Calculated properties

| Crystal | Symmetry | expt. | Theory | Result |
|---|---|---|---|---|
| ZrSc2O5 | P2_1/c | - | r²SCAN | theoretical density 4.62 g/cc; cohesion energy 7.27 eV per atom |
| Ge2Si3Se5 | C2 | - | r2SCAN+rVV10 | theoretical density 4.12 g/cc; signed distance to the hull of all other phases (positive above) 133 meV atom⁻¹; cohesion energy 3.85 eV per atom; density of states at the Fermi energy 0.06 per eV per atom |
| MoSi2O7 | Pnc2 | - | r2SCAN+rVV10 | theoretical density 3.02 g/cc; signed distance to the hull of all other phases (positive above) 72 meV atom⁻¹; cohesion energy 6.16 eV per atom |
| AlAsO4 | P-62c | AlAsO4 (P3121): density = 3.25 g/cm³ | r2SCAN+rVV10 | theoretical density 3.18 g/cc; signed distance to the hull of all other phases (positive above) 149 meV atom⁻¹; cohesion energy 5.12 eV per atom |
| MnS | P6_3/mmc | MnS (Fm-3m): density = 4 g/cm³ (green form); MnS (NaCl type, Fm-3m): cohesive energy = 182.6 kcal/mol | r2SCAN+rVV10 | theoretical density 4.31 g/cc; signed distance to the hull of all other phases (positive above) -70 meV atom⁻¹; cohesion energy 4.38 eV per atom |
| kesterite ZnCu2SiS4 | I-4 | ZnCu2SiS4 (orthorhombic, Pmn21): density = 3.94 g/cm³ | r²SCAN | theoretical density 4.04 g/cc; signed distance to the hull of all other phases (positive above) -18 meV atom⁻¹; cohesion energy 3.90 eV per atom |
| Fe7RuO12 | P1 | - | r2SCAN+U | theoretical density 5.55 g/cc; signed distance to the hull of all other phases (positive above) 35 meV atom⁻¹ |
| AlGa2Rh5V2 | R-3m | - | r²SCAN | theoretical density 9.50 g/cc; signed distance to the hull of all other phases (positive above) 60 meV atom⁻¹; cohesion energy 5.25 eV per atom; density of states at the Fermi energy 0.63 per eV per atom |
| AlBi2O5 | P2_1 | - | r2SCAN+rVV10 | theoretical density 8.40 g/cc; signed distance to the hull of all other phases (positive above) 46 meV atom⁻¹; cohesion energy 4.77 eV per atom |
| Be4Al5V3O16 | Pmn21 | - | r2SCAN+U | theoretical density 3.97 g/cc; signed distance to the hull of all other phases (positive above) 2 meV atom⁻¹ |
| MgDy2S4 | Pbam | MgDy2S4 (MnY2S4 type, Cmc21): density = 5.26 g/cm³ (X-ray) | r²SCAN | theoretical density 5.31 g/cc; signed distance to the hull of all other phases (positive above) 53 meV atom⁻¹ |
| Ga3Pd4Ca | P6_3/mmc | - | r²SCAN | theoretical density 8.39 g/cc; signed distance to the hull of all other phases (positive above) 81 meV atom⁻¹; cohesion energy 4.07 eV per atom; density of states at the Fermi energy 0.42 per eV per atom |
| K7P3 | P2_1/m | - | r2SCAN+rVV10 | theoretical density 1.77 g/cc; signed distance to the hull of all other phases (positive above) 46 meV atom⁻¹; cohesion energy 2.08 eV per atom; density of states at the Fermi energy 0.25 per eV per atom |
| LiNi4O8 | F-43m | - | r²SCAN | theoretical density 4.92 g/cc; signed distance to the hull of all other phases (positive above) 20 meV atom⁻¹; cohesion energy 4.42 eV per atom; density of states at the Fermi energy 0.51 per eV per atom |
| Ti4Cu8Al3Sn | Pm-3m | - | r²SCAN | theoretical density 6.77 g/cc; signed distance to the hull of all other phases (positive above) 28 meV atom⁻¹; cohesion energy 4.27 eV per atom; density of states at the Fermi energy 0.49 per eV per atom |
| MnHoPS | P2_1/m | - | r2SCAN+rVV10 | theoretical density 5.34 g/cc; signed distance to the hull of all other phases (positive above) 77 meV atom⁻¹ |
| MgCu2Y2S5 | P2_1/c | - | r2SCAN+rVV10 | theoretical density 4.39 g/cc; signed distance to the hull of all other phases (positive above) 48 meV atom⁻¹; cohesion energy 5.01 eV per atom |
| MgGa2GeMo2O10 | P2/c | - | r²SCAN | theoretical density 5.80 g/cc; cohesion energy 5.20 eV per atom |
| CeMnO3 | Pnma | - | r2SCAN+U | theoretical density 6.59 g/cc; signed distance to the hull of all other phases (positive above) 49 meV atom⁻¹; density of states at the Fermi energy 0.56 per eV per atom |
| Mo3S4 | R-3 | density = 5.2 g/cm³ (X-ray density from lattice parameters) | r2SCAN+rVV10 | theoretical density 5.20 g/cc; cohesion energy 5.11 eV per atom; density of states at the Fermi energy 0.542 per eV per atom |
| NiCdMg3Ca2S7 | R3m | - | r²SCAN | theoretical density 3.44 g/cc; cohesion energy 4.09 eV per atom |
| YNi2F7 | P212121 | - | r2SCAN+U | theoretical density 4.93 g/cc; signed distance to the hull of all other phases (positive above) 97 meV atom⁻¹ |
| ScB3S6 | P-31c | - | r2SCAN+rVV10 | theoretical density 1.99 g/cc; cohesion energy 4.99 eV per atom |
| ZnCdMgO3 | P3m1 | - | r²SCAN | theoretical density 6.50 g/cc; signed distance to the hull of all other phases (positive above) 78 meV atom⁻¹; cohesion energy 4.01 eV per atom |
| MgIn2Ga | I4/mcm | - | r²SCAN | theoretical density 5.90 g/cc; cohesion energy 2.39 eV per atom; density of states at the Fermi energy 0.401 per eV per atom |
| SnAl2Mn | Pmmn | - | r²SCAN | theoretical density 5.46 g/cc; signed distance to the hull of all other phases (positive above) 67 meV atom⁻¹; cohesion energy 3.55 eV per atom; density of states at the Fermi energy 0.33 per eV per atom |
| Al3O4(OH) | Cc | - | r²SCAN | theoretical density 3.74 g/cc; signed distance to the hull of all other phases (positive above) 38 meV atom⁻¹; cohesion energy 5.94 eV per atom |
| CoCr2VAs3 | P2_1/m | - | r2SCAN+rVV10 | theoretical density 6.99 g/cc; signed distance to the hull of all other phases (positive above) 44 meV atom⁻¹; cohesion energy 4.19 eV per atom; density of states at the Fermi energy 0.29 per eV per atom |
| SbSiTe4 | C2/m | - | r2SCAN+rVV10 | theoretical density 5.52 g/cc; signed distance to the hull of all other phases (positive above) 77 meV atom⁻¹; cohesion energy 2.98 eV per atom; density of states at the Fermi energy 0.18 per eV per atom |
| PdV5Sb3 | P6_3/mcm | - | r²SCAN | theoretical density 7.75 g/cc; signed distance to the hull of all other phases (positive above) 164 meV atom⁻¹; cohesion energy 4.05 eV per atom; density of states at the Fermi energy 0.39 per eV per atom |
| Co3Si5 | C2/m | - | r²SCAN | theoretical density 5.54 g/cc; signed distance to the hull of all other phases (positive above) 23 meV atom⁻¹; cohesion energy 5.09 eV per atom; density of states at the Fermi energy 0.22 per eV per atom |
| CaVN2 | P4/nmm | - | r²SCAN | theoretical density 3.85 g/cc; signed distance to the hull of all other phases (positive above) 98 meV atom⁻¹ |